First-principles data

With r2SCAN+rVV10, we obtain for wurtzite GaN with Sr on 4.17% of the cation sites and Ge on 4.17% of the cation sites (stress-free, one quasi-random Ga44Sr2Ge2N48 cell, lowest unconstrained path found for polarization reversal in 48 formula units) a transition-state cell volume normalized per cation site of 23.73 Å^3, a transition-state c/a ratio of 1.639 and a calculated band-gap energy (at the transition state) of 1.61 eV.
With PBEsol, we obtain for the 8-formula-unit perovskite CaTiO₃ cell containing 1 In and 1 Ta in place of Ti atoms (most favorable arrangement found, cell and ions relaxed, space group P1, pseudo-cubic axes with a ≤ b ≤ c, monodomain fixed-strain response at 0 K) (remark: the same calculation in r2SCAN+rVV10 missed its lab check; the cell is polar, so this may be a frozen ferroelectric's response; r2SCAN+rVV10 overestimates undoped CaTiO3's permittivity) an average static dielectric constant of 118, a zero-frequency relative permittivity along a of 164, an εb(0) of 92.3 and a total (ionic + electronic) dielectric constant in the c direction of 96.8.
With r2SCAN on HSE06 geometries, we obtain for a Mg_{Al}-Hᵢ pair in theta-aluminum oxide (charge +1, spin 1/2, on the Al site with 6 O at a mean 1.93 Å, about C1 symmetry, nucleus: O with 3 Al at 1.77 to 1.87 Å, 2.63 Å from the atom with the most spin) (remark: HSE06, which gave the structure, may spread the hole too far; in a test radical the isotropic part was over 25% off the all-electron value) a ¹⁷O isotropic hyperfine coupling constant of -12.7 MHz and an A_dip(¹⁷O) (A∥ = A_iso + 2A_dip) of -12.7 MHz.
Calculations on Sb_{Ru} in Al₃Ru₂ in I4/mmm, No. 139 (chemical potentials bounded by the elemental phases or spontaneous vacancy formation, competing compounds not considered) with RPBE on r2SCAN geometries (remark: not checked against measurements) yield a Sb impurity formation energy in the Ru-rich limit, referenced to bulk Sb of 3.16 eV and a Sb impurity formation energy in the Al-rich limit, referenced to bulk Sb of 1.47 eV.
Calculations on B atom adsorption on the (110) surface of molybdenum (Mo) in Im-3m, No. 229 (on unreconstructed stepped (5 4 -1) with 11.5 Å terraces and step edges parallel to [1-11], one B every 8.1 Å along the step direction) with r2SCAN+rVV10 on rescaled PBEsol geometries (remark: this method missed its lab check) yield an energetic preference for the best step site over the best terrace site (positive for accumulation at steps) of 0.46 eV, a shift in step-edge energy per unit length for terrace-to-step transfer of boron of -57 meV/Å, a log10 enrichment factor of the preferred step site over the preferred terrace site from dilute-limit Boltzmann statistics at 25 °C of 7.8, a log10 enrichment factor of the preferred step site over the preferred terrace site from dilute-limit Boltzmann statistics at 200 °C of 4.9 and a log10 enrichment factor of the preferred step site over the preferred terrace site from dilute-limit Boltzmann statistics at 400 °C of 3.5.
Calculations on a Ga atom (bonded to 5 O; 3.49 Å from the defect) at an O vacancy holding one H (charge -1; as H on metal; the missing O was bonded to 3 Ga; nearest metals Ga at 1.2 Å, Ga at 1.8 Å, Ga at 2.8 Å, Ga at 2.9 Å and Zn at 3.5 Å) in amorphous oxide of Ga and Zn in the atomic ratio 2:1 with r²SCAN (remark: such values missed their lab check; a learned potential made the glass; metals trap two of the electrons) yield a NQCC C_Q for Ga-71 of 9.2 MHz and a ηQ of 0.28.
With r2SCAN+rVV10, we obtain for a 6-atom Fe cluster on monolayer 1T-PtSe2 (lowest heaped or upright form) a shortest Fe-Fe distance in the cluster of 2.32 angstrom, a nearest-neighbor distance to a surface Se atom of 2.43 angstrom, a net atomic charge summed over the cluster, Bader method of 1.51 e, a Σm_Hirshfeld over the cluster atoms (spin only) of 18.6 Bohr magnetons and an energy to detach the cluster from the support with its shape held frozen (positive if bound) of 4.32 eV.
With B2GP-PLYP-D3(BJ)//ωB97X-D3(BJ), we obtain for the gas-phase dissociative electron attachment e⁻ + GeCl3(hfac) → GeCl3⁻ + hfac (hfac: hexafluoroacetylacetonato) (remark: not checked against measurements) a thermodynamic energy threshold E_thr at 0 K of -0.62 eV.